Calculated properties

Calculations on the reaction [Bi(NO3)(H2O)7]²⁺ ⇌ [Bi(NO3)(OH)(H2O)5]⁺ + H2O + H⁺ in aqueous solution (ligand, in any protonation state: nitrate) with ωB97M-V/C-PCM//B3LYP-D4 with no outer waters and a literature proton hydration energy (remark: the same calculation in ωB97M-V/SMD missed its lab check) yield a dissociation constant (pKa, 25 °C) of -5.8.
With ωB97M-V/SMD//B3LYP-D4 with 12 explicit outer waters, we obtain for the reaction [Cr(C2H7O7P2)(H2O)5]²⁺ ⇌ [Cr(C2H6O7P2)(H2O)4]⁺ + H2O + H⁺ in aqueous solution (ligand, in any protonation state: 1-hydroxyethane-1,1-diphosphonate) (remark: this method missed its lab check; the method's mean absolute error on like measurements is 1.6 log units) a dissociation constant (pKa, 25 °C) of -2.7 and a standard reaction free energy ΔG° at 25 °C of -15.3 kJ/mol.
With PBE0-D3(BJ)/SMD//B3LYP-D4 with no outer waters and a literature proton hydration energy, we obtain for the acid–base equilibrium [Ti(NH3)(H2O)5]³⁺ ⇌ H⁺ + [Ti(NH3)(OH)(H2O)4]²⁺ in aqueous medium (remark: the same calculation in ωB97M-V/SMD missed its lab check; the method's mean absolute error on like measurements is 4.1 log units) a dissociation constant (pKa, 25 °C) of -5.0.
Calculations on the aqueous equilibrium [Cr(NO3)(H2O)5]²⁺ ⇌ [Cr(NO3)(OH)(H2O)4]⁺ + H⁺ (ligand, in any protonation state: nitrate) with PBE0-D3(BJ)/SMD//B3LYP-D4 with no outer waters and a literature proton hydration energy (remark: the same calculation in ωB97M-V/SMD missed its lab check; the method's mean absolute error on like measurements is 4.1 log units; a structure keeps a stray imaginary mode) yield a dissociation constant (pKa, 25 °C) of -1.1.
Calculations on the formation of the [Ca(C6H4O2)(OH)(H2O)5]⁻ anion by H⁺ release from aqueous [Ca(C6H4O2)(H2O)6] (ligand, in any protonation state: catecholate) with ωB97M-V/C-PCM//B3LYP-D4 with no outer waters and a literature proton hydration energy (remark: the same calculation in ωB97M-V/SMD missed its lab check) yield a dissociation constant (pKa, 25 °C) of 15.3.
Calculations on the aqueous equilibrium [Hg(C2H5NO2)(OH)]⁺ + H2O ⇌ [Hg(C2H4NO2)(OH)(H2O)] + H⁺ (ligand, in any protonation state: glycinate) with DLPNO-CCSD(T)/CBS//B3LYP-D4 plus ωB97M-V/SMD solvation with no outer waters and a literature proton hydration energy (remark: the same calculation in ωB97M-V/SMD missed its lab check; the method's mean absolute error on like measurements is 4.4 log units) yield a dissociation constant (pKa, 25 °C) of 3.7.
With PBE0-D3(BJ)/SMD//B3LYP-D4 with 12 explicit outer waters, we obtain for the aqueous equilibrium [Ru(CH2N5)(H2O)5]⁺ ⇌ [Ru(CH2N5)(OH)(H2O)4] + H⁺ (ligand, in any protonation state: 5-aminotetrazolate) (remark: the same calculation in ωB97M-V/SMD missed its lab check; the method's mean absolute error on like measurements is 2.2 log units) a dissociation constant (pKa, 25 °C) of 6.7.
With PBE0-D3(BJ)/SMD//B3LYP-D4 with 12 explicit outer waters, we obtain for the aqueous protolytic equilibrium [Al(C2H4NO2)(H2O)4]²⁺ ⇄ [Al(C2H4NO2)(OH)(H2O)3]⁺ + H⁺ (ligand, in any protonation state: glycinate) (remark: the same calculation in ωB97M-V/SMD missed its lab check; the method's mean absolute error on like measurements is 2.2 log units) a dissociation constant (pKa, 25 °C) of 2.6.
Calculations on the dissociation of [Pb(H3SiO4)(H2O)3]⁺ into [Pb(H3SiO4)(OH)(H2O)2] and H⁺ in aqueous solution (ligand, in any protonation state: silicate) with PBE0-D3(BJ)/SMD//B3LYP-D4 with 12 explicit outer waters (remark: the same calculation in ωB97M-V/SMD missed its lab check; the method's mean absolute error on like measurements is 2.2 log units) yield a dissociation constant (pKa, 25 °C) of 6.3.
With ωB97M-V/C-PCM//B3LYP-D4 with no outer waters and a literature proton hydration energy, we obtain for the loss of H⁺ and H2O from [Sc(NH2OH)(H2O)6]³⁺ in aqueous solution, giving [Sc(NH2O)(H2O)5]²⁺ (ligand, in any protonation state: hydroxylamine) (remark: the same calculation in ωB97M-V/SMD missed its lab check) a dissociation constant (pKa, 25 °C) of -8.8.
With PBE0-D3(BJ)/SMD//B3LYP-D4 with 12 explicit outer waters, we obtain for the acid–base equilibrium [Ru(C2H7NO)2(H2O)2]³⁺ ⇌ H⁺ + [Ru(C2H6NO)(C2H7NO)(H2O)2]²⁺ in aqueous medium (ligand, in any protonation state: ethanolamine) (remark: the same calculation in ωB97M-V/SMD missed its lab check; the method's mean absolute error on like measurements is 2.2 log units; a structure keeps a stray imaginary mode) a dissociation constant (pKa, 25 °C) of -0.2.
Calculations on the formation of the [Y(C6H4O7)(H2O)5]⁻ anion by H⁺ release from aqueous [Y(C6H5O7)(H2O)5] (ligand, in any protonation state: citrate) with ωB97M-V/SMD//B3LYP-D4 with 12 explicit outer waters (remark: this method missed its lab check; the method's mean absolute error on like measurements is 1.6 log units) yield a dissociation constant (pKa, 25 °C) of 8.9 and a standard reaction free energy ΔG° at 25 °C of 50.8 kJ/mol.
With ωB97M-V/C-PCM//B3LYP-D4 with no outer waters and a literature proton hydration energy, we obtain for the formation of the [As(C4H3O6)(OH)]⁻ anion by H⁺ release from aqueous [As(C4H4O6)(OH)] (ligand, in any protonation state: L-tartrate) (remark: the same calculation in ωB97M-V/SMD missed its lab check) a dissociation constant (pKa, 25 °C) of 1.9.
Calculations on the loss of H⁺ and 3 H2O from [Ba(C6H6O7)(H2O)8] to form [Ba(C6H5O7)(H2O)5]⁻ in water (ligand, in any protonation state: citrate) with PBE0-D3(BJ)/SMD//B3LYP-D4 with 12 explicit outer waters (remark: the same calculation in ωB97M-V/SMD missed its lab check; the method's mean absolute error on like measurements is 2.2 log units) yield a dissociation constant (pKa, 25 °C) of 1.9.
With ωB97M-V/SMD//B3LYP-D4 with 12 explicit outer waters plus a DLPNO-CCSD(T) correction found without them, we obtain for the aqueous equilibrium [B(C6H5O2)(OH)2] ⇌ [B(C6H4O2)(OH)2]⁻ + H⁺ (ligand, in any protonation state: catecholate) (remark: the same calculation in ωB97M-V/SMD missed its lab check; the method's mean absolute error on like measurements is 1.9 log units) a dissociation constant (pKa, 25 °C) of 1.5.
Calculations on the formation of the [Ge(C2O4)2(OH)(H2O)]⁻ anion by H⁺ release from aqueous [Ge(C2O4)2(H2O)2] (ligand, in any protonation state: oxalate) with r²SCAN-D4/SMD//B3LYP-D4 with no outer waters and a literature proton hydration energy (remark: the same calculation in ωB97M-V/SMD missed its lab check; the method's mean absolute error on like measurements is 4.0 log units) yield a dissociation constant (pKa, 25 °C) of -8.8.